Computed values

compound; symmetry; theory; result
Cl5 K1 Tc1; P-1; r2SCAN+rVV10; "mean Bader basin volume V_Bader of K 21.2 Å^3; mean Bader basin volume V_Bader of Tc 12.5 Å^3; mean Bader basin volume V_Bader of Cl 28.6 Å^3"
Fe5 Nb1 V4; P4/mmm; r²SCAN; "mean Bader basin volume V_Bader of Nb 15.0 Å^3; mean Bader basin volume V_Bader of V 10.7 Å^3; mean Bader basin volume V_Bader of Fe 14.6 Å^3"
Co2 Cu4 La3; C2/m; r²SCAN; "mean Bader basin volume V_Bader of La 22.8 Å^3; mean Bader basin volume V_Bader of Co 19.6 Å^3; mean Bader basin volume V_Bader of Cu 19.2 Å^3"
Ag2 B1 Ga1 O4; I-4; r²SCAN; "mean Bader basin volume V_Bader of Ag 17.0 Å^3; mean Bader basin volume V_Bader of Ga 8.1 Å^3; mean Bader basin volume V_Bader of B 1.2 Å^3; mean Bader basin volume V_Bader of O 11.7 Å^3"
Co3 Fe1 Mg2; R-3m; r²SCAN; "mean Bader basin volume V_Bader of Mg 5.7 Å^3; mean Bader basin volume V_Bader of Fe 16.8 Å^3; mean Bader basin volume V_Bader of Co 17.7 Å^3"
La7Pd2Zn; P4/mbm; r²SCAN; "mean Bader basin volume V_Bader of La 30.4 Å^3; mean Bader basin volume V_Bader of Pd 31.4 Å^3; mean Bader basin volume V_Bader of Zn 32.3 Å^3"
F6 In1 Ti1 V1; C2/c; r2SCAN+U; "mean Bader basin volume V_Bader of In 30.9 Å^3; mean Bader basin volume V_Bader of Ti 8.3 Å^3; mean Bader basin volume V_Bader of V 10.9 Å^3; mean Bader basin volume V_Bader of F 16.2 Å^3"
Ag1 Ca4 Zn3; R-3m; r²SCAN; "mean Bader basin volume V_Bader of Ca 15.3 Å^3; mean Bader basin volume V_Bader of Ag 35.7 Å^3; mean Bader basin volume V_Bader of Zn 33.1 Å^3"